Computed values

MgCrO4 (C2/m) by DFT-r2SCAN -> hole mass (along b) 3.2 m_e, hole mass (at 2° from a) 9.7 m_e, hole mass (at 2° from the normal to the ab plane) 31 m_e
C₅H₇Cl₂N₅O (Pnma) by r²SCAN+rVV10 shifted to the HSE06 gap -> refractive index at long wavelengths 1.76, electronic permittivity 3.11, refractive index at 589 nm 1.80, birefringence at long wavelengths 0.366, birefringence at 589 nm 0.407, Abbe number 26